Calculated properties

rock-salt HRb (space group Fm-3m, cubic), Cd on the Rb site | r²SCAN+rVV10 with HSE06 band edges | ZPL for capture of a valence-band hole (initial charge state -1): 2.56 eV | reorganisation energy λ for hole capture by a centre of charge -1: 1.69 eV | mean phonon energy E<sub>ph</sub> for capture of a hole by the -1 charge state: 41 meV | HR factor S, lower limit (h⁺ capture, charge state -1): 41.3 | ΔE<sub>b</sub> (classical, nonradiative hole capture, q = -1): 0.11 eV | photoluminescence peak energy for radiative recombination of a valence-band hole with the defect in charge state -1: 0.87 eV